DFT results

Crystal  Symmetry  Functional  Computed band gap [eV]
AgBC4N4  P-43m  r2SCAN+rVV10  4.63